| Formula | Space group | System | Theory | Remark | Result |
|---|---|---|---|---|---|
| TiSn2S2Se4 | P-3m1 | Zr substituting for Ti, 1 in 4 | vdW-DF-cx | doubtful: it includes the strain energy of another functional's geometry | substitution energy E$_{sub}$ -0.8 eV |
| PdAgSn2 | - | (11-20) film, about 10 Å thick, with Sb for the outermost Sn | DFT-PBEsol | - | average distance from each atom to its closest neighbor 2.685 Å; thickness d from the bottommost to the topmost atom 8.431 Å; nearest-neighbor distance between a substituted site and the rest of the film 2.638 Å |
| monoclinic Sn$_3$Ge$_2$ | C2 | Sb substituting for Sn (site 1 of 6), 1 out of 18 | DFT-PBEsol | - | D(E) averaged from about 0.4 eV below to about 0.4 eV above E$_F$ 0.170 states/eV per atom |
| alpha-bismuth telluride | - | Se substituting for Te (6-fold site), 1 out of 21 | r2SCAN+D3(BJ)-ATM | - | substitution energy E$_{sub}$ -0.3 eV |
| Nb$_3$Mo$_2$Ru | - | (010)-oriented slab, ~14 Å slab cut parallel to the {110} planes of the cubic parent structure | DFT-PBEsol | doubtful | D(E) averaged from about 0.2 eV below to about 0.2 eV above E$_F$ 0.722 states/eV per atom |
| (010) orthorhombic Ni$_2$CuAl$_4$ surface | Amm2 | 5.5-Å-thick slab | DFT-PBEsol | doubtful: the cells may differ in a second way, such as a distortion that only some of them made, so their differences needn't come from the stated change | surface energy 1.9 J/m^2 |
| Heusler MnCo$_2$Si | Fm-3m | As substituting for Si, 1 out of 8 | r2SCAN+rVV10 | - | D(E) averaged from about 0.4 eV below to about 0.4 eV above E$_F$ 0.287 states/eV per atom; DOS spin polarization near E$_F$ 89.22 %; net spin magnetisation per cell 41 μB; maximum site-projected spin moment 3.208 μB |
| tetragonal Y$_4$BiTe$_3$ | I4/mmm | neutral vacant Y site (next to 1 Bi and 5 Te), 40 atoms/cell | hybrid DFT (HSE06) | - | D(E) averaged from about 0.4 eV below to about 0.4 eV above E$_F$ 0.410 states/eV per atom |